Calculated properties

| formula | case | theory | remark | IIR per cell (E ⊥ surface) [km/mol] |
|---|---|---|---|---|
| hydroxylated (101) face of α-cristobalite SiO2 with 4.9 OH nm⁻² present as single silanols | band of the C-H stretch of CH3 bonded to N (one mode per cell) at the reacting site after the step B-O-H* + Hf(NMe2)4 → B-O-Hf(NMe2)3* + HNMe2 (earlier: BCl3 binds at O-H and loses Cl as HCl, then H2O replaces the grafted group's Cl with OH, releasing HCl (twice)), 1.6 nm² per periodic cell | r2SCAN+rVV10 | not checked against measurements; the product may have lower forms | 3.5 |
| otherwise clean Si(001)-2×1 whose top layer is Ge | band of the symmetric Ge-Si stretch of SiH2 bonded to two Ge (one mode per cell) at the reacting site before the step SiH2* → SiH* + H* (bridging neighbouring atoms of two dimers in one row (Ge and Ge)), 2.4 nm² per periodic cell | GGA-PBEsol | not checked against measurements; less sure, as it couples to atoms that were held | 0.1 |